Calculated properties

ωB97X-D3(BJ) predicts that the gas-phase protolysis ReF6 + CH3OH → Re(CH3O)F5 + HF has a newly formed Re–O bond distance in product 1 of 1.78 angstrom, a MBO of the newly formed Re–O bond in product 1 of 1.37, a Hirshfeld charge q(Re) in the first product of 0.86 e, a length of the new hydrogen–fluorine bond in the second reaction product of 0.93 angstrom and a Mayer bond order of the new H-F bond in the second product of 0.97.